Relaxed structures from a DFT study of interstitial H near the interface of Al2O3 on In0.5Ga0.5As(110)

They can include metastable forms and reference structures, such as a clean host or a free molecule. Learned potentials proposed many of the starting structures, and made any amorphous part.

A periodic cell (Al60As54Ga30H5In24O90, charge -1), relaxed in r2SCAN:
263
Lattice="11.849 0 0 0 12.4576 0 0.4713 -0.3127 30.4117" pbc="T T T"
As 1.716 4.344 0.206
As 7.308 8.341 0.218
Ga 3.678 10.726 0.206
As 7.731 4.187 0.415
Ga 3.224 6.279 0.541
As 2.071 8.502 0.532
As 1.822 0.267 0.561
Ga 8.841 6.509 0.628
Ga 8.998 1.964 0.677
Ga 8.926 10.069 0.72
As 7.697 12.323 0.834
Ga 2.854 2.407 1.002
H 8.545 12.342 2.09
In 0.221 4.261 2.382
In 0.137 0.078 2.536
As 10.418 6.32 2.533
In 0.305 8.328 2.47
As 10.441 2.181 2.643
In 6.16 4.269 2.568
In 6.067 8.39 2.552
As 10.479 10.356 2.609
As 4.543 2.211 2.724
As 4.507 6.28 2.654
As 4.348 10.343 2.697
In 5.85 12.411 2.787
As 1.751 0.02 4.633
As 1.708 4.202 4.599
As 7.692 8.342 4.622
As 7.66 0.045 4.708
Ga 3.079 2.136 4.731
Ga 9.021 2.134 4.693
As 7.701 4.221 4.677
Ga 3.138 6.24 4.685
Ga 9.079 6.288 4.654
As 1.759 8.303 4.66
Ga 9.05 10.414 4.667
Ga 3.123 10.385 4.77
In 0.164 0.033 6.709
In 0.145 4.171 6.7
In 6.076 4.178 6.743
As 10.403 6.244 6.747
In 0.145 8.315 6.709
In 6.088 8.321 6.705
As 10.416 10.41 6.723
In 6.077 0.023 6.8
As 4.469 2.101 6.784
As 10.4 2.093 6.752
As 4.48 6.246 6.752
As 4.49 10.396 6.81
As 1.744 0.005 8.803
Ga 3.097 2.088 8.848
Ga 9.045 2.084 8.83
As 7.674 4.149 8.828
As 1.73 4.158 8.797
Ga 3.095 6.236 8.791
Ga 9.041 6.226 8.82
As 1.734 8.313 8.794
As 7.689 8.304 8.786
Ga 3.11 10.383 8.828
Ga 9.042 10.392 8.778
As 7.682 0.012 8.861
As 4.483 6.203 10.826
As 4.509 10.361 10.838
As 10.385 10.374 10.843
In 6.063 0.006 10.927
In 11.993 -0.004 10.876
As 4.462 2.066 10.923
As 10.388 2.07 10.915
In 6.077 4.129 10.91
In 12.004 4.129 10.897
As 10.403 6.206 10.902
In 6.08 8.271 10.853
In 11.992 8.296 10.876
Ga 8.935 10.376 12.843
As 1.78 -0.065 12.931
Ga 3.131 6.191 12.873
As 7.642 8.249 12.95
As 1.78 8.277 12.919
Ga 3.178 10.343 12.882
As 7.614 0.012 13.025
Ga 3.136 2.024 13.026
Ga 9.002 2.055 12.986
As 1.786 4.109 12.957
As 7.629 4.134 13.028
Ga 9.024 6.192 12.97
As 10.284 10.294 14.845
In 11.868 -0.107 14.859
As 4.602 10.398 14.875
As 10.466 2.048 14.991
In 12.058 4.096 15.038
As 4.396 6.167 14.976
As 10.462 6.175 15.003
In 6.017 8.216 15.022
In 11.969 8.335 14.951
In 6.023 4.093 15.139
As 4.47 2.006 15.162
In 6.247 0.003 15.31
Ga 2.62 6.441 16.674
Ga 3.061 10.331 16.739
As 1.622 -0.097 16.906
Ga 8.918 10.248 16.893
Ga 2.81 2.019 17.017
As 7.935 3.812 16.987
Ga 9.039 5.998 17.005
As 7.587 8.039 17.13
As 1.425 8.497 17.148
Ga 9.625 1.728 17.325
As 1.51 4.245 17.313
As 7.821 -0.039 17.433
H 4.041 10.492 17.971
O 10.324 9.951 18.246
H 7.166 3.996 18.28
O 3.587 6.582 18.309
O 10.828 2.8 18.457
O 9.983 5.506 18.845
O 3.397 1.405 18.884
O 10.479 0.457 18.989
O 4.968 4.006 19.121
Al 11.36 4.418 19.109
Al 10.975 11.305 19.172
Al 2.095 0.101 19.278
Al 3.776 5.223 19.385
O 5.159 8.958 19.517
Al 3.855 7.786 19.561
Al 7.029 8.38 19.568
Al 9.724 9.047 19.673
O 8.032 9.815 19.654
O 0.786 11.144 19.692
O 8.748 7.599 19.82
Al 11.163 1.789 19.956
Al 4.012 2.627 19.991
O 6.254 11.52 20.025
O 1.097 1.336 20.247
O 2.761 4.027 20.226
Al 8.993 5.974 20.238
O 3.193 11.219 20.217
O 2.288 8.309 20.316
Al 4.852 10.547 20.272
O 5.919 2.234 20.387
Al 6.235 3.947 20.375
O 0.694 5.648 20.373
O 7.343 5.317 20.513
O 4.515 6.437 20.501
Al 1.87 10.059 20.508
O 11.245 8.469 20.613
O 10.946 3.568 20.746
O 10.057 10.7 20.71
Al 8.092 11.153 20.723
Al 6.289 0.614 20.75
Al 0.768 7.35 20.868
O 8.024 0.477 21.082
O 6.704 7.869 21.337
Al 1.639 4.565 21.487
Al 5.935 6.252 21.575
O 10.625 1.153 21.659
O 3.533 2.076 21.665
Al 1.836 1.741 21.793
O 5.436 4.429 21.899
O 9.81 5.873 21.859
Al 11.144 9.889 21.931
O 5.028 10.096 22.027
O 5.222 0.354 22.072
O 1.123 9.857 22.086
Al 8.971 1.364 22.22
Al 10.192 4.139 22.251
O 7.78 10.431 22.355
O 1.145 3.161 22.538
Al 6.493 9.187 22.486
O 8.706 3.099 22.597
O 2.615 5.421 22.668
O 0.548 7.013 22.67
O 1.348 0.455 22.894
Al 11.428 0.373 23.03
Al 4.795 1.911 23.001
Al 10.616 7.096 22.981
O 5.188 6.531 23.132
O 10.404 8.821 23.149
O 11.006 11.188 23.237
Al 4.743 11.503 23.173
Al 4.297 4.971 23.318
Al 1.977 9.682 23.646
O 8.891 0.393 23.696
O 11.109 4.288 23.732
O 3.094 11.031 23.704
O 2.88 8.169 23.784
O 6.418 1.917 23.881
Al 1.946 6.593 23.879
Al 7.941 11.324 23.921
O 4.205 3.358 24.028
Al 7.546 3.257 24.105
O 6.184 8.659 24.111
O 4.132 0.719 24.236
O 6.232 11.584 24.167
Al 0.477 2.856 24.326
Al 4.517 7.617 24.322
Al 2.378 0.235 24.375
O 11.113 1.49 24.354
O 6.869 4.713 24.648
O 10.111 6.641 24.592
Al 10.75 10 24.558
O 0.704 9.626 24.848
O 3.569 5.985 24.854
O 8.911 10.237 24.909
O 2.016 1.985 24.95
Al 9.457 1.237 25.222
Al 11.219 5.249 25.248
Al 5.897 0.565 25.253
O 0.886 6.314 25.349
O 8.766 2.881 25.35
Al 3.607 2.625 25.517
Al 6.552 8.456 25.835
O 7.668 0.41 25.945
O 12.08 3.737 25.872
O 1.823 11.9 25.851
O 4.811 8.124 26.015
O 7.52 6.967 26.075
Al 9.276 7.006 26.118
Al 6.796 5.284 26.279
O 10.846 10.494 26.32
O 4.888 11.485 26.301
O 4.967 1.75 26.38
Al 0.793 10.436 26.55
Al 3.73 5.544 26.575
O 2.952 3.903 26.676
O 10.166 5.602 26.736
Al 9.033 10.121 26.717
O 7.18 9.797 26.802
Al 3.238 11.43 26.809
O 10.031 1.402 26.888
O 2.494 9.82 27.044
O 5.313 5.415 27.066
Al 1.14 6.792 27.092
Al 8.908 3.037 27.154
O 9.496 8.403 27.176
Al 1.304 3.643 27.279
O 2.87 6.939 27.352
Al 3.709 8.544 27.362
O 7.637 4.267 27.487
O 12.133 8.164 27.638
Al 5.84 10.672 27.587
Al 7.896 0.321 27.704
O 0.71 5.235 27.937
O 3.28 0.296 28.035
O 9.049 11.446 27.964
Al 4.93 1.106 28.071
O 0.924 2.044 28.066
O 0.494 11.616 28.119
Al 11.015 1.868 28.249
O 6.266 -0.183 28.282
O 7.96 1.965 28.271
O 10.318 3.508 28.317
Al 10.817 5.206 28.337
O 4.827 9.473 28.283
Al 10.665 8.255 28.563
Al 1.618 0.457 28.727
Al 10.673 11.486 28.804
Al 6.841 3.27 28.854
O 5.326 2.456 29.063
O 10.426 6.603 29.333
O 10.638 0.728 29.527
O 10.553 9.803 29.474
H 4.773 5.941 29.813
H 1.619 8.008 29.75

A periodic cell (Al60As54Ga30H5In24O90, charge -1), relaxed in r2SCAN:
263
Lattice="11.849 0 0 0 12.4576 0 0.4713 -0.3127 30.4117" pbc="T T T"
As 1.761 4.268 0.163
As 1.646 8.33 0.166
As 7.284 8.267 0.188
As 7.723 4.175 0.393
H 10.782 11.854 0.355
As 1.935 0.238 0.494
Ga 3.164 6.339 0.518
Ga 9.023 1.988 0.579
Ga 8.846 6.467 0.581
Ga 8.941 9.963 0.705
Ga 2.838 10.347 0.758
As 7.778 12.286 0.821
Ga 3.087 2.409 0.9
H 8.646 12.299 2.06
In 0.259 4.159 2.341
In 11.812 12.369 2.263
In 0.297 8.225 2.429
In 6.183 4.268 2.545
As 10.431 6.212 2.486
In 6.07 8.262 2.491
As 10.446 2.112 2.574
As 4.452 6.225 2.632
As 4.427 10.328 2.615
In 5.923 -0.026 2.676
As 10.417 10.183 2.676
As 4.593 2.195 2.751
As 1.651 -0.025 4.475
Ga 9.039 2.044 4.641
As 1.703 4.142 4.577
As 7.724 4.151 4.646
Ga 9.088 6.225 4.612
As 1.755 8.248 4.616
As 7.652 8.261 4.601
As 7.646 -0.037 4.679
Ga 3.034 2.049 4.698
Ga 3.129 6.182 4.683
Ga 9.018 10.319 4.696
Ga 3.032 10.38 4.663
In 0.165 -0.028 6.633
As 4.448 2.041 6.744
As 10.39 2.028 6.717
In 0.126 4.113 6.67
In 6.079 4.106 6.704
As 4.472 6.172 6.741
As 10.398 6.199 6.711
In 0.137 8.272 6.674
In 6.056 8.256 6.683
As 4.464 10.348 6.682
As 10.401 10.357 6.729
In 6.062 -0.028 6.763
As 1.729 -0.041 8.747
Ga 3.099 10.341 8.74
As 7.662 -0.037 8.832
Ga 3.085 2.041 8.818
Ga 9.036 2.031 8.8
As 1.711 4.108 8.773
As 7.667 4.1 8.797
Ga 3.084 6.179 8.778
Ga 9.026 6.186 8.786
As 1.73 8.264 8.756
As 7.668 8.264 8.761
Ga 9.03 10.347 8.779
In 11.991 -0.044 10.84
As 4.473 6.163 10.813
In 6.069 8.236 10.837
In 11.989 8.259 10.846
As 4.494 10.326 10.769
As 10.378 10.335 10.836
In 6.051 -0.03 10.905
As 4.448 2.03 10.898
As 10.379 2.027 10.888
In 6.071 4.09 10.886
In 11.991 4.091 10.881
As 10.391 6.172 10.871
Ga 3.169 10.317 12.833
Ga 8.932 10.349 12.842
As 1.772 -0.089 12.904
As 1.771 4.085 12.947
Ga 3.125 6.163 12.866
Ga 9.017 6.167 12.949
As 1.772 8.249 12.893
As 7.633 8.225 12.936
As 7.605 -0.017 13.004
Ga 3.126 2.002 13.01
Ga 9 2.023 12.97
As 7.627 4.104 13.002
As 10.282 10.282 14.846
As 4.589 10.383 14.837
In 11.874 -0.121 14.855
In 11.963 8.316 14.932
As 10.46 2.029 14.985
In 12.05 4.081 15.039
As 4.396 6.151 14.969
As 10.45 6.161 14.988
In 6.015 8.206 15.02
As 4.466 1.995 15.147
In 6.029 4.077 15.122
In 6.239 -0.015 15.293
Ga 2.627 6.434 16.678
Ga 3.054 10.317 16.715
As 1.631 -0.097 16.906
Ga 8.917 10.249 16.9
Ga 2.814 2.024 17.019
As 7.934 3.815 16.979
Ga 9.032 6.005 17.003
As 7.578 8.047 17.141
As 1.417 8.485 17.128
Ga 9.624 1.724 17.331
As 1.51 4.246 17.313
As 7.807 -0.043 17.423
H 4.041 10.452 17.94
H 7.142 4.002 18.256
O 3.592 6.594 18.318
O 10.321 9.965 18.258
O 10.829 2.808 18.454
O 9.986 5.521 18.84
O 3.398 1.425 18.895
O 10.473 0.47 18.992
Al 11.356 4.425 19.114
O 4.987 4.022 19.152
Al 10.972 11.318 19.185
Al 2.096 0.117 19.285
Al 3.798 5.244 19.404
O 5.162 8.98 19.539
Al 3.857 7.807 19.566
Al 7.031 8.403 19.591
Al 9.725 9.066 19.691
O 8.032 9.838 19.675
O 0.786 11.16 19.7
O 8.747 7.618 19.822
Al 11.156 1.802 19.964
Al 4.014 2.645 20.009
O 6.25 11.539 20.057
O 2.777 4.054 20.242
Al 8.995 5.991 20.235
O 3.196 11.23 20.217
O 1.093 1.348 20.256
O 2.287 8.331 20.316
Al 4.854 10.561 20.31
O 5.915 2.256 20.443
Al 6.241 3.97 20.422
O 0.705 5.66 20.392
O 7.349 5.339 20.519
O 4.523 6.467 20.514
Al 1.87 10.078 20.523
O 11.247 8.484 20.628
O 10.928 3.577 20.744
O 10.061 10.717 20.725
Al 6.279 0.628 20.793
Al 8.087 11.166 20.758
Al 0.774 7.365 20.872
O 8.017 0.492 21.1
O 6.714 7.899 21.365
Al 1.666 4.593 21.513
Al 5.931 6.292 21.606
O 10.618 1.166 21.666
O 3.526 2.094 21.68
Al 1.829 1.757 21.805
O 9.821 5.894 21.849
O 5.458 4.48 21.941
Al 11.149 9.912 21.951
O 5.192 0.359 22.099
O 1.131 9.881 22.104
O 5.018 10.106 22.061
Al 8.964 1.385 22.233
Al 10.186 4.158 22.252
O 7.774 10.448 22.39
O 1.147 3.184 22.542
Al 6.487 9.203 22.53
O 8.691 3.123 22.598
O 2.638 5.444 22.706
O 0.565 7.042 22.675
O 1.341 0.477 22.915
Al 11.419 0.39 23.043
Al 4.779 1.922 23.026
Al 10.626 7.124 22.965
O 5.184 6.597 23.161
O 10.396 8.844 23.155
Al 4.733 11.512 23.207
O 10.995 11.207 23.253
Al 4.331 5.013 23.374
O 8.878 0.406 23.704
O 11.107 4.304 23.728
Al 1.971 9.704 23.679
O 3.086 11.057 23.746
O 2.894 8.203 23.834
O 6.409 1.926 23.888
Al 1.963 6.629 23.893
O 4.204 3.38 24.041
Al 7.936 11.335 23.967
Al 7.513 3.286 24.103
O 6.174 8.704 24.169
O 6.222 11.603 24.189
O 4.117 0.752 24.284
Al 0.471 2.879 24.328
Al 2.358 0.258 24.412
O 11.099 1.521 24.352
Al 4.53 7.662 24.403
O 10.115 6.656 24.564
Al 10.734 10.016 24.579
O 6.807 4.728 24.662
O 3.612 6.024 24.901
O 0.695 9.643 24.866
O 2.007 2.011 24.97
O 8.881 10.237 24.962
Al 9.436 1.258 25.214
Al 11.231 5.28 25.233
Al 5.908 0.573 25.287
O 8.729 2.901 25.338
O 0.906 6.331 25.348
Al 3.618 2.63 25.525
O 12.086 3.766 25.869
Al 6.58 8.512 25.89
O 1.81 11.925 25.896
O 7.674 0.392 25.975
O 7.517 6.99 26.066
Al 9.276 7.036 26.083
O 4.832 8.21 26.122
Al 6.787 5.317 26.293
O 10.838 10.531 26.306
O 4.909 11.497 26.338
O 4.998 1.78 26.406
Al 3.746 5.571 26.62
Al 0.758 10.432 26.604
O 2.977 3.922 26.684
O 10.175 5.64 26.705
Al 9.084 10.175 26.803
Al 3.247 11.426 26.812
O 10 1.437 26.863
O 7.184 9.821 26.913
Al 8.879 3.047 27.142
O 5.326 5.451 27.127
Al 1.16 6.824 27.092
O 2.483 9.838 27.067
O 9.497 8.412 27.152
Al 1.325 3.667 27.264
O 2.886 6.969 27.378
O 7.625 4.289 27.487
Al 3.704 8.597 27.484
O 12.123 8.2 27.572
Al 7.94 0.316 27.747
Al 5.83 10.699 27.663
O 0.726 5.256 27.929
O 3.297 0.314 28.021
O 0.941 2.053 28.028
Al 4.947 1.115 28.082
O 9.114 11.483 28.08
Al 11.024 1.918 28.171
O 0.444 11.636 28.184
O 6.277 -0.161 28.339
O 7.915 1.986 28.252
O 10.306 3.543 28.259
Al 10.825 5.215 28.289
Al 10.67 8.215 28.528
O 4.723 9.633 28.459
Al 1.618 0.449 28.656
Al 6.815 3.288 28.847
O 5.298 2.456 29.123
Al 10.727 11.512 29.188
O 10.422 6.575 29.311
O 10.563 0.964 29.517
O 10.463 9.669 29.474
H 4.732 6.026 29.809

A periodic cell (Al60As54Ga30H5In24O90, charge +1), relaxed in r2SCAN:
263
Lattice="11.849 0 0 0 12.4576 0 0.4713 -0.3127 30.4117" pbc="T T T"
As 1.653 4.237 0.12
As 1.641 8.129 0.07
As 1.514 0.35 0.247
As 7.377 8.26 0.171
Ga 3.41 9.69 0.258
As 7.799 4.151 0.412
H 2.607 11.729 0.406
Ga 3.169 6.162 0.45
Ga 9.075 1.937 0.636
Ga 8.904 6.438 0.643
Ga 8.954 10.021 0.72
Ga 2.833 2.314 0.848
As 7.776 12.294 0.764
H 8.579 12.309 2.048
In 0.245 4.183 2.359
In 0.344 8.261 2.382
As 4.466 10.259 2.41
In 6.152 4.19 2.505
As 10.466 6.253 2.524
In 6.138 8.205 2.488
In 0.168 12.42 2.482
As 4.496 2.139 2.597
As 10.493 2.088 2.606
As 4.468 6.188 2.565
As 10.497 10.268 2.596
In 5.894 12.417 2.622
As 1.766 -0.045 4.561
As 7.622 -0.038 4.625
Ga 9.015 2.05 4.628
As 1.718 4.132 4.562
As 7.694 4.141 4.613
Ga 3.161 6.157 4.642
Ga 9.084 6.21 4.619
As 1.768 8.216 4.569
As 7.687 8.265 4.592
Ga 3.069 10.303 4.555
Ga 9.04 10.343 4.629
Ga 3.094 2.073 4.669
In 0.136 8.27 6.643
As 4.475 10.338 6.605
In 0.158 -0.037 6.659
In 6.061 -0.034 6.742
As 4.466 2.049 6.725
As 10.388 2.024 6.684
In 0.134 4.107 6.663
In 6.086 4.117 6.705
As 4.48 6.181 6.712
As 10.4 6.189 6.701
In 6.075 8.26 6.678
As 10.394 10.354 6.682
As 1.734 -0.037 8.746
As 1.721 8.271 8.726
Ga 3.095 10.341 8.694
As 7.658 -0.035 8.808
Ga 9.033 2.033 8.781
Ga 3.083 2.051 8.802
As 1.71 4.115 8.762
As 7.67 4.107 8.789
Ga 3.08 6.189 8.756
Ga 9.03 6.189 8.787
As 7.67 8.266 8.757
Ga 9.024 10.351 8.76
As 4.481 10.337 10.737
In 11.983 -0.038 10.842
As 4.46 6.18 10.797
In 6.058 8.25 10.834
In 11.981 8.275 10.832
As 10.365 10.347 10.823
In 6.04 -0.021 10.889
As 4.438 2.041 10.881
As 10.373 2.036 10.863
In 6.055 4.105 10.872
In 11.983 4.103 10.875
As 10.386 6.186 10.867
Ga 3.157 10.336 12.82
Ga 8.913 10.367 12.84
As 1.755 -0.075 12.907
Ga 8.979 2.042 12.938
As 1.76 4.107 12.941
Ga 3.108 6.188 12.858
Ga 8.995 6.186 12.94
As 7.612 8.243 12.941
As 1.755 8.273 12.884
As 7.586 0 12.995
Ga 3.107 2.018 12.996
As 7.606 4.123 12.988
As 4.565 10.403 14.843
In 11.848 -0.105 14.856
As 10.449 2.059 14.939
In 11.941 8.34 14.925
As 10.254 10.303 14.857
In 12.032 4.118 15.031
As 4.366 6.18 14.975
As 10.42 6.19 14.984
In 5.995 8.231 15.032
As 4.443 2.007 15.135
In 5.986 4.1 15.094
In 6.225 0.002 15.296
Ga 2.603 6.475 16.696
Ga 3.021 10.32 16.721
As 1.603 -0.086 16.912
Ga 8.911 10.284 16.934
Ga 2.79 2.033 17.002
As 7.894 3.875 16.957
Ga 8.994 6.064 16.994
As 1.371 8.505 17.137
Ga 9.527 1.823 17.236
As 7.544 8.096 17.181
As 1.486 4.268 17.321
As 7.794 0.003 17.439
H 3.985 10.428 17.971
H 7.145 3.989 18.269
O 3.573 6.654 18.342
O 10.305 9.973 18.309
O 10.763 2.787 18.419
O 9.953 5.536 18.85
O 3.395 1.446 18.883
Al 11.299 4.397 19.034
O 10.44 0.453 19.065
O 4.977 4.071 19.143
Al 10.965 11.325 19.225
Al 2.093 0.136 19.275
Al 3.783 5.29 19.407
Al 3.843 7.854 19.601
Al 7.013 8.447 19.646
O 5.141 9.037 19.631
Al 9.713 9.091 19.746
O 8.027 9.869 19.726
O 0.78 11.17 19.731
Al 11.15 1.798 19.939
O 8.73 7.651 19.887
Al 4.011 2.679 19.976
O 6.249 11.56 20.105
O 2.777 4.08 20.239
O 1.095 1.354 20.256
Al 8.987 6.018 20.252
O 3.186 11.288 20.275
O 5.923 2.301 20.432
Al 6.225 4.02 20.411
O 2.283 8.378 20.376
Al 4.837 10.62 20.391
O 0.727 5.719 20.453
O 4.51 6.501 20.541
O 7.333 5.386 20.558
Al 1.869 10.118 20.562
O 10.957 3.59 20.701
O 11.253 8.525 20.704
Al 6.313 0.678 20.774
O 10.048 10.73 20.798
Al 8.083 11.19 20.808
Al 0.779 7.401 20.926
O 8.042 0.521 21.12
O 6.677 7.954 21.434
Al 1.662 4.61 21.5
Al 5.92 6.325 21.635
O 10.669 1.185 21.694
O 3.539 2.116 21.656
Al 1.845 1.761 21.787
O 5.43 4.501 21.943
O 9.833 5.922 21.866
Al 11.144 9.933 22.006
O 5.284 0.42 22.134
Al 9.014 1.401 22.235
Al 10.246 4.193 22.211
O 1.155 9.965 22.176
O 4.951 10.209 22.177
O 1.145 3.183 22.522
O 7.709 10.494 22.453
O 8.771 3.148 22.59
Al 6.415 9.246 22.601
O 2.607 5.438 22.743
O 0.559 7.106 22.747
O 1.401 0.471 22.949
Al 4.802 1.994 22.974
Al 10.612 7.143 23.011
Al 11.461 0.396 23.055
O 5.176 6.605 23.207
O 10.379 8.869 23.219
O 10.999 11.228 23.338
Al 4.752 11.641 23.313
Al 4.304 5.032 23.36
O 8.909 0.437 23.726
O 11.142 4.371 23.709
Al 1.931 9.662 23.736
O 6.48 2.045 23.86
Al 1.943 6.621 23.934
O 2.878 8.192 23.895
Al 7.928 11.385 24
O 4.262 3.41 24.056
Al 7.658 3.363 24.079
O 4.059 0.771 24.16
O 3.135 10.94 24.168
Al 0.47 2.969 24.291
O 6.086 8.751 24.251
O 6.233 11.749 24.315
O 11.176 1.539 24.363
Al 2.326 0.492 24.489
Al 4.509 7.638 24.47
O 6.956 4.786 24.648
O 10.104 6.678 24.628
Al 10.681 10.022 24.634
O 3.589 6.014 24.939
O 0.671 9.67 24.947
O 2.034 2.182 24.965
O 8.804 10.257 25.021
Al 6.168 0.854 25.207
Al 9.531 1.285 25.228
O 8.841 2.929 25.346
Al 11.217 5.304 25.26
O 0.888 6.368 25.402
Al 3.675 2.709 25.553
O 12.072 3.806 25.854
O 7.772 0.516 25.979
Al 6.535 8.501 25.957
Al 3.233 10.958 26.027
O 2.012 -0.227 26.074
O 7.503 6.998 26.098
Al 9.256 6.994 26.162
O 4.822 8.117 26.241
O 5.048 1.742 26.329
Al 6.844 5.295 26.294
O 10.739 10.28 26.412
O 4.847 11.024 26.419
O 2.995 3.919 26.728
Al 3.774 5.548 26.654
O 10.183 5.61 26.769
Al 0.612 9.895 26.809
Al 8.959 10.052 26.843
O 10.099 1.411 26.885
O 2.461 9.638 26.909
O 5.364 5.353 27.092
Al 1.165 6.772 27.148
O 7.124 9.73 27.079
Al 8.983 3.026 27.164
Al 1.319 3.629 27.23
O 9.433 8.321 27.303
O 7.723 4.278 27.482
O 2.883 6.894 27.451
O 12.118 8.219 27.598
Al 3.684 8.505 27.571
Al 7.912 0.314 27.744
O 0.96 1.953 27.837
Al 5.735 10.627 27.822
Al 1.754 0.283 27.869
O 0.735 5.221 27.944
O 0.493 11.407 27.994
O 9.061 11.448 28
Al 4.967 1.154 28.076
O 3.436 0.411 28.194
Al 11.098 1.834 28.246
O 6.266 -0.187 28.286
O 8.018 1.965 28.282
O 10.394 3.473 28.339
Al 10.853 5.169 28.352
Al 10.64 8.206 28.631
Al 6.92 3.301 28.845
O 4.656 9.478 28.778
Al 10.714 11.456 28.793
O 5.405 2.518 29.032
O 10.52 6.561 29.365
O 10.713 0.686 29.504
O 10.58 9.777 29.484
H 4.741 5.883 29.742
